Calculated properties

Calculations on tetragonal Mg₃PtAu₂ in #123 with r2SCAN yield a lattice constant a of 3.188 Å, a lattice constant c of 9.915 Å, a density of 10.90 g/cm³, a mean distance to the nearest neighbour of 2.779 Å and a shortest distance between two atoms of 2.729 Å.

Calculations on monoclinic InScAl₂O₆ in #8 with r2SCAN yield a volume of 10 Å³/atom.

Calculations on tetragonal Sc₅CuZn₄ in #123 with PBEsol yield a lowest optical phonon at the zone centre (negative if imaginary) of 66.36 cm⁻¹.

Calculations on orthorhombic YSc₂PtGa₃Ge₂ in #38 with PBEsol yield a lowest optical phonon at the zone centre (negative if imaginary) of 80.67 cm⁻¹.

Calculations on the neutral point defect Cᵢ in cubic K₂NbRuO₆ in #225 (30-atom cell) with r2SCAN yield a density of states within about 0.4 eV of the Fermi level of 0.429 states/eV per atom.

With PBEsol, we obtain for tetragonal CaCoO in #131 a volume of 14 Å³/atom.

Calculations on the neutral point defect Cᵢ in tetragonal Nb₂MoSi₂ in #127 (30-atom cell) with MS0 yield a density of states within about 0.4 eV of the Fermi level of 0.621 states/eV per atom.

With PBEsol, we obtain for ReO3-type uranium(VI) oxide a lattice constant a of 4.128 Å, a density of 6.752 g/cm³, a mean distance to the nearest neighbour of 2.064 Å and a mean distance from U to its 6 nearest neighbours of 2.064 Å. In the lab, it shows a = 4.156 Å (ReO3 type, unstable phase) and a density of 6.67 g/cm³ (δ, X-ray).

With rev-vdW-DF2, we obtain for the point defect Cd_Ag (11-fold site) in hexagonal YAg₆Al₄ in #187 (1 in 18) a density of states within about 0.4 eV of the Fermi level of 0.308 states/eV per atom.

With HSE06, we obtain for tetragonal NiAl₅ in #123 (remark: doubtful: it includes the strain energy of another functional's geometry) an energy of formation of -0.2 eV/atom.

With LDA, we obtain for the neutral point defect Mg_Hf in rhombohedral MgY₂HfO₆ in #146 (40-atom cell, from the pure elements) (remark: doubtful: it includes the strain energy of another functional's geometry) a defect formation energy of 8.0 eV.

With SevenNet-l3i5 (machine-learned potential), we obtain for tetragonal Mg₃ZnO₄ (100) in #129 (4.5 Å film) a surface energy of 2.0 J/m2.

With HSE06, we obtain for the neutral point defect Ga_As (site 4 of 6) in orthorhombic In₆GaPAs₆ in #44 (28-atom cell, from the pure elements) (remark: doubtful: it includes the strain energy of another functional's geometry) a defect formation energy of 2.3 eV.

Calculations on the (110) surface of Cs2TaBr6 in Fm-3m (15.1 Å film) with r2SCAN yield a computed band gap of 0.0 eV.

Calculations on the point defect Cd_Ni in tetragonal PdNiGe in #129 (1 in 8) with r2SCAN yield a substitution energy of 2.5 eV.

With PBEsol, we obtain for hexagonal CaLaRh₄In₂ in #187 a bulk modulus of 80 GPa.